Computed values

the reaction Al(CH3CH(CH3)O)Cl2* → AlCl2* + CH3CH(CH3)O* on Al-terminated Al3Ti(110) was studied in rev-vdW-DF2, where its dTS(Al-O), breaking bond equals 2.63 Å, its ν_imag of the transition state (magnitude, slab frozen) equals 199 cm⁻¹, its q_Bader(ads) at the TS equals -1.53 e and its ZPE difference between transition state and initial state equals -0.03 eV. Within rev-vdW-DF2, the reaction Al(acac)* → Al* + acac* on Al-terminated RuAl(100) (acac: acetylacetonate) is found to have a dTS(Al-O), breaking bond of 3.37 Å, a ν_imag of the transition state (magnitude, slab frozen) of 46 cm⁻¹, a q_Bader(ads) at the TS of -1.23 e and a ZPE difference between transition state and initial state of 0.00 eV. Within rev-vdW-DF2, the reaction Al(CH3CH(CH2)CH3)2(dmap)* → Al(CH3CH(CH2)CH3)2* + dmap* on Al-terminated θ-CuAl2(001) (dmap: 1-dimethylamino-2-propoxide) (remark: the barrier may be too low, as DFT didn't follow the whole path; DFT didn't follow the whole path) is found to have a dTS(Al-O), breaking bond of 2.84 Å, a ν_imag of the transition state (magnitude, slab frozen) of 97 cm⁻¹, a q_Bader(ads) at the TS of -0.98 e and a ZPE difference between transition state and initial state of -0.02 eV. Within rev-vdW-DF2, Al–acac bond scission (Al(acac)I2* → AlI2* + acac*) over Al/Co-terminated CoAl(110) (acac: acetylacetonate) (remark: the program warned about an electronic state; the barrier may be far too high, as the path may not begin at the reactant's lowest pose) is found to have a dTS(Al-O), breaking bond of 2.81 Å, a ν_imag of the transition state (magnitude, slab frozen) of 24 cm⁻¹, a q_Bader(ads) at the TS of -1.30 e and a ZPE difference between transition state and initial state of -0.09 eV.